First-principles data

LaY₃Zn₃Ga (space group R3̄m), R3̄m ordered phase, 50% dissimilar pairs
functional: SevenNet-0 (machine-learned potential)
formation energy: -0.43 eV per atom

Sc₃InAl₂N₆ (space group Amm2)
functional: r2SCAN
formation energy: -1.45 eV per atom

LiNbRuSi (space group F4̄3m)
functional: PET-OMat-S+D3(BJ) (machine-learned potential)
formation energy: -0.59 eV per atom

CoGeO3 (space group R32)
functional: r2SCAN
formation energy: -1.50 eV per atom

Hg2Mg2SeTe3 (space group P3m1)
functional: r2SCAN-L
formation energy: -0.57 eV per atom

Li₂SnGeS₄ (space group Cm)
functional: LAK
formation energy: -0.93 eV per atom

Ni₃In₄Sn (space group P4mm)
functional: TPSS
remark: doubtful: it includes the strain energy of another functional's geometry
formation energy: -0.09 eV per atom

Ba₂Mg₆Si₂Ge (space group Ima2)
functional: r2SCAN
formation energy: -0.32 eV per atom

SnSTe (space group Pmna)
functional: MACE-MPA-0 (machine-learned potential)
remark: doubtful: it includes the strain energy of another functional's geometry
formation energy: -0.21 eV per atom

Ba₂ScBiSn₂O₉ (space group Cmmm)
functional: HSE06
remark: doubtful: it includes the strain energy of another functional's geometry
formation energy: -2.25 eV per atom

Ba₃SiAlSn₂ (space group Imm2)
functional: r2SCAN
formation energy: -0.64 eV per atom

Co₅CuAl₄ (space group P4/mmm)
functional: PBEsol
formation energy: -0.44 eV per atom

In4AlP2Sb3 (space group C2)
functional: optB88-vdW
remark: doubtful: it includes the strain energy of another functional's geometry
formation energy: 0.10 eV per atom

BaNiCl6 (space group R-3m)
functional: PBEsol
formation energy: -1.23 eV per atom

Ru₃Ni₅ (space group Cmmm)
functional: MACE-MPA-0 (machine-learned potential)
formation energy: 0.15 eV per atom

Hg₂SnS₂Te (space group P3m1)
functional: SCAN
remark: doubtful: it includes the strain energy of another functional's geometry
formation energy: -0.09 eV per atom

Ga5N2PAs2 (space group R3m)
functional: SOGGA
remark: doubtful: it includes the strain energy of another functional's geometry
formation energy: -0.14 eV per atom

TiRhAgAl (space group I-4m2)
functional: LDA
formation energy: -0.39 eV per atom

K₂RuF₆ (space group P3̄m1)
functional: SevenNet-l3i5 (machine-learned potential)
formation energy: -2.39 eV per atom

Cu8In2SnPbSb4 (space group Cmmm)
functional: r2SCAN
formation energy: 0.23 eV per atom

CoRu₂Pd₃ (space group R32)
functional: PBEsol
formation energy: 0.21 eV per atom

NbInF₃ (space group Pm3̄m)
functional: rev-vdW-DF2
remark: doubtful: it includes the strain energy of another functional's geometry
formation energy: -1.75 eV per atom

Ti5Mg4 (space group I4/mmm)
functional: MACE-MPA-0 (machine-learned potential)
formation energy: 0.18 eV per atom

TiNi2Al5 (space group I4/mmm)
functional: RPA@r2SCAN
formation energy: -0.52 eV per atom